Simulation summary

- CaNi₂Al (space group No. 194), (0001) surface plane, no spin: r²SCAN E_vac − E_F 2.11 eV
- Hf₆CO (space group No. 163), (101̄0) surface plane: r2SCAN+rVV10 E_vac − E_F 3.36 eV
- NiCuSb₂ (space group No. 164), (101̄0) surface plane, no spin: r²SCAN E_vac − E_F 4.59 eV
- Th2Ge (space group I4/mcm), (312) surface: r²SCAN E_vac − E_F 3.23 eV
- Ti₄SiN₂ (space group No. 194), (101̄0) surface plane: r²SCAN E_vac − E_F 3.62 eV
- Pt₃Tl₂ (space group No. 194), (101̄1) surface plane: r²SCAN E_vac − E_F 4.42 eV
- Li2AgSn2 (space group I41/amd), (116) surface: r²SCAN E_vac − E_F 4.10 eV
- YSnGe (space group Cmcm), (041) surface: r²SCAN E_vac − E_F 4.30 eV
- Fe2TaGa (space group Fm-3m), (331) surface: r²SCAN E_vac − E_F 4.23 eV
- Ni₅Zn₂Si (space group No. 139), (116) surface plane, no spin: r²SCAN E_vac − E_F 4.64 eV
- Sc2O (space group I41/amd), (001) surface: r²SCAN E_vac − E_F 3.08 eV
- BiCuS (space group No. 62), (201) surface plane: r²SCAN E_vac − E_F 4.31 eV
- YAg₂Zn₃ (space group No. 191), (112̄0) surface plane: r²SCAN E_vac − E_F 3.93 eV
- CsOs₂O₆ (space group No. 227), (211) surface plane: r2SCAN+rVV10 E_vac − E_F 5.11 eV
- AgSn₂P (space group No. 166), (101̄4) surface plane: r²SCAN E_vac − E_F 4.16 eV
- Ca3Au3In (space group Pnma), (013) surface: r²SCAN E_vac − E_F 3.31 eV